DFT results

Q: What does r2SCAN+rVV10 give for InReS₃ (P-1, #2)?
A: The mean atomic volume is 21.9 Å3/atom.

Task: estimate the DFT (r2SCAN) result for TiW2CoB3 (Cmcm).
Answer: formation energy per atom -0.61 eV/atom